Calculated properties

Formula	System	Theory	Remark	Result
melt-quenched amorphous InGaZnO4 (quench rate 3 K/ps)	O atom (neighbours Ga at 1.87 Å (which has 4 O), In at 2.17 Å (5 O), In at 2.20 Å (5 O), Zn at 2.36 Å (4 O)), pristine, quenched model 3, 1 eV broadening, energies calibrated against the measured ZnO peak	r2SCAN with half a core hole	such values missed their lab check; a learned potential made the glass	onset of the O K-edge absorption (where the cross-section reaches 0.25 Mb) 531.91 eV; centroid of the O K-edge absorption (over 528 to 548 eV) 538.68 eV; peak energy of the O K-edge absorption (1st of 3 peaks) 536.4 eV; peak energy of the O K-edge absorption (2nd of 3 peaks) 538.5 eV; peak energy of the O K-edge absorption (3rd of 3 peaks) 544.6 eV
Y,Ta-codoped polar orthorhombic HfO2 (Pca2₁) with 12.5% Y and 12.5% Ta on the cation sites	σ = 0, one Hf24Y4Ta4O64 SQS supercell, coherent polarization reversal with polar/spacer layer exchange	r2SCAN+rVV10	another path to the same state is lower	volume per cation site (at the transition state) 35.59 Å³; theoretical band gap (at the transition state) 4.61 eV
diamond-cubic Ge	lattice vacancy, spin magnetic moments of 0 and 1 μB in charge states 0 and -1, respectively	r2SCAN meta-GGA	the spin is unsure; the carrier changes its orbital on the way; depends on the cell's size; such barriers missed their lab check, and real ones can be far lower	Marcus capture barrier (electron capture at charge 0) 1.16 eV; Marcus capture barrier (hole capture at charge -1) 0.25 eV
AlMe3 adsorbed on bare Ta(110)	coverage 0.81 per nm², intact	vdW-DF2	at best metastable, as a reacted form is lower in r2SCAN+rVV10	shortest bond from adsorbate Al to surface Ta 2.89 Å
amorphous 3:1:2 indium-gallium-zinc oxide	O atom (bonded to 4 In at 2.15 to 2.34 Å), quenched structure 7, no defects	r2SCAN with semicore states	such values missed their lab check; a learned potential made the glass	quadrupole coupling C_Q of ¹⁷O -1.61 MHz
α-cristobalite SiO2(101) surface with a single-silanol density of 4.9 nm⁻²	reaction O-H* + SiH3(NiPr2) → O-SiH3* + HNiPr2 (first ligand exchange), 1.63 nm² slab cell	transition-state theory on HSE06-D3(BJ)//r2SCAN+rVV10	r2SCAN+rVV10 missed its lab check on barriers	log10 of the rate constant of crossing the barrier in s⁻¹ (from the adsorbed state, 100 °C) 6.3; log10 of the rate constant of crossing the barrier in s⁻¹ (from the adsorbed state, 200 °C) 7.5; log10 of the rate constant of crossing the barrier in s⁻¹ (from the adsorbed state, 300 °C) 8.3; log10 of the rate constant of crossing the barrier in s⁻¹ (from the adsorbed state, 400 °C) 8.9
the reaction CH2CC* → CH2C* + C* on Al-terminated Al3Ti(110)	-	r2SCAN+rVV10//rev-vdW-DF2	not checked against measurements	reaction energy (each species adsorbed separately) 0.52 eV
t-ZrO2 (101) slab in vacuum (P42/nmc, 5 cation layers)	Miller indices referred to a 3.6 × 3.6 × 5.2 Å cell, 4 H2O adsorbed per 45 Å² surface cell on each side	PBEsol on r2SCAN+rVV10 geometries	not checked against measurements	energy relative to the bulk monoclinic (P21/c) phase and free H2O at 0 K -17.1 meV per cation; energy of the crystal that it was cut from relative to the bulk monoclinic (P21/c) phase 78.7 meV per cation